Simulation summary

- BAs [F-43m], under a constant hydrostatic tension of 2 GPa, in tension along [100], other stresses relaxed, stress and strain counted from the hydrostatic state: r²SCAN strain enthalpy at 1% tensile strain 1.1 meV per atom, strain enthalpy at 2.5% tensile strain 6.9 meV per atom, strain enthalpy at 5% tensile strain 27.5 meV per atom, strain enthalpy at 7.5% tensile strain 61.1 meV per atom, strain enthalpy at 10% tensile strain 107.1 meV per atom, strain enthalpy at 12.5% tensile strain 164.6 meV per atom